First-principles data

| Crystal | Method | Remark | Log10 of the forward rate constant in s⁻¹ (200 °C) | Log10 of the forward rate constant in s⁻¹ (300 °C) | Log10 of the forward rate constant in s⁻¹ (400 °C) | Log10 of the backward rate constant in s⁻¹ (300 °C, per site at unit coverages) |
|---|---|---|---|---|---|---|
| the reaction cyclo[CCH2CH2CHCCHCH2CH]* → cyclo[CCCH2CH2CCHCH2CH]* + H* on Ir(111) | harmonic transition-state theory on r²SCAN+rVV10//rev-vdW-DF2 | the same calculation in rev-vdW-DF2 missed its lab check on barriers | 11.7 | 12.0 | 12.2 | 7.3 |